Ta substituting for Si at the Σ5 (310)[001] symmetric tilt grain boundary in fluorite NiSi2, site of lowest segregation energy, one solute atom per 0.92 nm²; DFT (r2SCAN); shortest Ta-Si distance from the solute: 2.48 Å; shortest Ta-Ni distance from the solute: 2.68 Å; Bader charge of the Ta solute: 1.10 e; Voronoi volume of the Ta solute: 13.5 Å³